Calculated properties

[r2SCAN] Ba2ZnGa3 (Cm, #8): energy of formation = -0.46 eV/atom
[r2SCAN+rVV10] CsNpSe3 (Pm-3m): energy of formation = -1.41 eV/atom
[r2SCAN] MnInAlS4 (Imma, #74): energy of formation = -1.01 eV/atom
[r2SCAN] Hf4FeGa3 (Pmm2, #25): energy of formation = -0.42 eV/atom